First-principles data

We ran r2SCAN ΔSCF on substitutional Se in diamond cubic Si (Fd-3m, No. 227) (charge +2, atom: Se with 4 Si at 2.51 Å, part of the defect) (remark: such values missed their lab check, which had only other elements; one k-point can split like atoms by about 0.3 eV) and found that its Se 3d initial-state CLS vs. Se_Si (q = 0) is 1.25 eV.